Computed values

## WNa4O5 [P-1], temperature: 300
Boltzmann equation in PET-MAD, on a structure that the potential relaxed and DFT didn't results
mean lattice thermal conductivity at 300 K by the Boltzmann equation in a learned potential: 2.03 W/(m K)
mean lattice thermal conductivity with one isotope of each element at 300 K by the Boltzmann equation in a learned potential: 2.04 W/(m K)
mean width of the phonons, as a share of their frequency, at 300 K by the Boltzmann equation in a learned potential: 4.78 %
share of the lattice thermal conductivity that is tunnelling between modes at 300 K by the Boltzmann equation in a learned potential: 22.01 %
share of the heat-carrying phonons' scattering that is by four-phonon collisions at 300 K by the Boltzmann equation in a learned potential: 10.5 %
free path beyond which half of the heat is carried at 300 K by the Boltzmann equation in a learned potential: 11.4 nm